Simulation summary

Sn$_{6}$Mg$_{2}$Li$_{2}$Na$_{2}$B$_{9}$N$_{9}$Se$_{16}$ in P$\bar{6}$m2, hexagonal; HSE06; computed band gap 1.23 eV
VGdSb$_{17}$As$_{5}$S$_{36}$ in P1, triclinic; HSE06; computed band gap 1.96 eV
ScClF₂ in Cmcm; HSE06+D3; computed band gap 5.57 eV
ordered In$_{0.25}$Ga$_{0.75}$As$_{0.75}$P$_{0.25}$ in Pmn2$_{1}$, orthorhombic; HSE06; computed band gap 1.37 eV
Ta$_{7}$RuLa$_{8}$O$_{31}$N in P1, triclinic; r2SCAN; computed band gap 1.03 eV
Nb$_{3}$SrO$_{6}$ in P$\bar{6}$, hexagonal; r2SCAN; computed band gap 0.00 eV
SrGeN$_{2}$ in I$\bar{4}$2d, tetragonal; HSE06; computed band gap 3.91 eV
corundum-type Nb$_{2}$Mg$_{4}$O$_{9}$; HSE06; computed band gap 5.27 eV
YbSr$_{3}$Cl$_{8}$ in Pm$\bar{3}$m, cubic, no spin; HSE06+D3; computed band gap 3.37 eV
CS$_{2}$ in Cmce, orthorhombic; r2SCAN+rVV10; computed band gap 3.19 eV
TlAsO$_{3}$ in R$\bar{3}$, rhombohedral; an optimally tuned hybrid with spin-orbit coupling; computed band gap 4.29 eV
Be27PoS26 in R3m; HSE06; computed band gap 2.92 eV
elpasolite LaNaCs$_{2}$I$_{6}$; HSE06; computed band gap 4.30 eV
Pt$_{5}$TaSi in P4/mmm, tetragonal; r2SCAN; computed band gap 0.00 eV
AlZnMgCuSe$_{4}$ in I$\bar{4}$, tetragonal; r2SCAN; computed band gap 1.77 eV
In$_{3}$Ag$_{8}$ in C2/m, monoclinic; r2SCAN; computed band gap 0.00 eV